First-principles data

SiOCH, modeled as methylated amorphous SiO2 with 2.8 Si-CH3 and 1.4 OH per nm², reaction O-H* + Ru(dmbd)(CO)3 → O-Ru(CO)3(dmbd·H)* (Ru(dmbd)(CO)3 = tricarbonyl(2,3-dimethylbutadiene)ruthenium) at a full inhibitor layer of bis(dimethylamino)dimethylsilane (bound by SiMe2(NMe2)2 + H* → SiC4H12N* + C2H7N; 0.7 per nm²), 1.45 nm² cell, gas at 10 Pa
functional: transition-state theory on rev-vdW-DF2//r2SCAN+rVV10
remark: not checked against measurements; one patch of a glass that a learned potential made; the product can fall back, so it assumes a further step that takes 1 s; the slab may have a lower form; with estimated vibrations
log10 of net reaction events per site per second at 150 °C, disregarding competing reactions: -40.0
log10 of net reaction events per site per second at 250 °C, disregarding competing reactions: -35.2
log10 of net reaction events per site per second at 350 °C, disregarding competing reactions: -32.0

2H-aluminum nitride, point defect Sn_Al, charge +1, atom: Al with 4 N at 1.87 to 1.91 Å, 3.1 Å from the defect
functional: HSE06 ΔSCF on r2SCAN geometries
remark: such values missed their lab check, which had only other elements
Al 2p binding energy shift with respect to the pristine bulk: 0.53 eV

the aqueous cleavage of the Si-Si bond of SiH2(SiH3)-SiH3 (a cluster model of silicon) by water (helped by NH3), 3 further explicit waters, etchant at 1 mol/L, associative path
functional: PBE0-D3(BJ)/SMD//B3LYP-D4
remark: this method missed its lab check
Gibbs free energy of the reactant complex relative to the separated reactants at 25 °C: 27.4 kJ mol⁻¹
G_rel of the 1st TS (forming Si–O bond, 25 °C, zero at separated reactants): 75.4 kJ mol⁻¹
Gibbs free energy of the first intermediate (adduct) relative to the separated reactants at 25 °C: 69.8 kJ mol⁻¹
ΔG_TS2 (Si-Si breaking, T = 25 °C, relative to the free reactants): 81.7 kJ mol⁻¹
second-intermediate free energy referenced to the free reactants (bond broken, entering group bonded to the centre, 25 °C): 73.8 kJ mol⁻¹
Gibbs free energy of TS3 (H transfer) relative to the separated reactants at 25 °C: 72.8 kJ mol⁻¹

Ru(0001) with a quarter monolayer of atomic oxygen adsorbed at hcp hollows in a (2×2) arrangement, S atom (bonded to H and C, and to Ru of the surface; donating an H bond to O) of intact adsorbed MeSH, coverage 0.99 per nm²
functional: PBEsol ΔSCF on r2SCAN+rVV10 geometries
remark: its lab check passed, but had no case like this
S 2p3/2 binding energy (referenced to the Fermi level, calibrated to one measured line): 163.41 eV